DFT results

Crystal & Space group & System & Method & Result \\
\hline
PtRb2I6 & I4/m, no. 87 & temperature: 300 & r²SCAN+rVV10 & κL along the highest-κ direction at 300 K (r2SCAN, BTE) 0.27 W m-1 K-1; r2SCAN BTE phonon thermal conductivity κph in the direction of poorest heat conduction at 300 K 0.21 W m-1 K-1; max-to-min anisotropy ratio of the phonon thermal conductivity at 300 K from r²SCAN BTE calculations 1.28; isotope-pure κph at T = 300 K, averaged over directions (BTE, r2SCAN) 0.25 W m-1 K-1; r2SCAN+vdW average phonon linewidth-to-frequency ratio at 300 K 7.9 %; relative coherence contribution to the lattice thermal conductivity at 300 K (dispersion-corrected r2SCAN) 28 % \\
pyrite-type RuTe2 & - & temperature: 300 & r2SCAN meta-GGA & κL along the highest-κ direction at 300 K (r2SCAN, BTE) 17.04 W m-1 K-1; r2SCAN BTE phonon thermal conductivity κph in the direction of poorest heat conduction at 300 K 17.04 W m-1 K-1; max-to-min anisotropy ratio of the phonon thermal conductivity at 300 K from r²SCAN BTE calculations 1.00; isotope-pure κph at T = 300 K, averaged over directions (BTE, r2SCAN) 19.39 W m-1 K-1; r2SCAN average phonon linewidth-to-frequency ratio at 300 K 0.2 %; fraction of the phonon thermal conductivity carried by interband tunneling at 300 K (r2SCAN BTE) 2 % \\
ZnNaP & P6_3/mmc, no. 194 & temperature: 300 & r2SCAN meta-GGA & κL along the highest-κ direction at 300 K (r2SCAN, BTE) 5.59 W m-1 K-1; κ_lat along the lowest-conductivity axis (T = 300 K, r²SCAN) 1.47 W m-1 K-1; ratio of the largest to the smallest principal lattice thermal conductivity at 300 K calculated with r2SCAN 3.8; isotope-pure κph at T = 300 K, averaged over directions (BTE, r2SCAN) 4.31 W m-1 K-1; average frequency-normalised phonon linewidth at 300 K (Boltzmann transport, r2SCAN) 2.1 %; mean free path above which phonons carry half of the heat at 300 K (Boltzmann transport, r²SCAN) 14.2 nm \\
orthorhombic perovskite AlScO3 & - & temperature: 300, grain: 20 & r2SCAN meta-GGA & κL along the highest-κ direction at 300 K (r2SCAN, BTE) 13.16 W m-1 K-1; isotope-pure κph at T = 300 K, averaged over directions (BTE, r2SCAN) 12.13 W m-1 K-1; 4ph scattering rate Γ_4ph normalised by the total rate for heat-carrying modes at 300 K (BTE with r2SCAN force constants) 7 %; mean free path above which phonons carry half of the heat at 300 K (Boltzmann transport, r²SCAN) 43.4 nm \\
SrH2 & Fm-3m & temperature: 300 & r2SCAN meta-GGA & κL along the highest-κ direction at 300 K (r2SCAN, BTE) 17.06 W m-1 K-1; isotope-pure κph at T = 300 K, averaged over directions (BTE, r2SCAN) 17.33 W m-1 K-1; 4ph scattering rate Γ_4ph normalised by the total rate for heat-carrying modes at 300 K (BTE with r2SCAN force constants) 4 %; mean free path above which phonons carry half of the heat at 300 K (Boltzmann transport, r²SCAN) 45.2 nm; lattice thermal conductivity along the a axis at 300 K from the Boltzmann transport equation with r2SCAN 17.06 W m-1 K-1; lattice thermal cond. κ_latt ∥ b (T = 300 K, r2SCAN, Boltzmann eq.) 17.06 W m-1 K-1 \\
Sn2Na2O5 & Cmcm, no. 63 & temperature: 300 & r2SCAN meta-GGA & κL along the highest-κ direction at 300 K (r2SCAN, BTE) 12.26 W m-1 K-1; isotope-pure κph at T = 300 K, averaged over directions (BTE, r2SCAN) 6.28 W m-1 K-1; 4ph scattering rate Γ_4ph normalised by the total rate for heat-carrying modes at 300 K (BTE with r2SCAN force constants) 10 %; mean free path above which phonons carry half of the heat at 300 K (Boltzmann transport, r²SCAN) 15.4 nm \\
PaLaN2Se & P4mm, no. 99 & temperature: 300 & r2SCAN meta-GGA & κL along the highest-κ direction at 300 K (r2SCAN, BTE) 14.37 W m-1 K-1; r2SCAN BTE phonon thermal conductivity κph in the direction of poorest heat conduction at 300 K 4.47 W m-1 K-1; max-to-min anisotropy ratio of the phonon thermal conductivity at 300 K from r²SCAN BTE calculations 3.21; isotope-pure κph at T = 300 K, averaged over directions (BTE, r2SCAN) 11.24 W m-1 K-1; average frequency-normalised phonon linewidth at 300 K (Boltzmann transport, r2SCAN) 1.1 %; fraction of the phonon thermal conductivity carried by interband tunneling at 300 K (r2SCAN BTE) 1 % \\
LiLuZnN2 & P3m1 & temperature: 300 & r2SCAN meta-GGA & κL along the highest-κ direction at 300 K (r2SCAN, BTE) 10.53 W m-1 K-1; isotope-pure κph at T = 300 K, averaged over directions (BTE, r2SCAN) 9.85 W m-1 K-1; 4ph scattering rate Γ_4ph normalised by the total rate for heat-carrying modes at 300 K (BTE with r2SCAN force constants) 6 %; mean free path above which phonons carry half of the heat at 300 K (Boltzmann transport, r²SCAN) 54.7 nm \\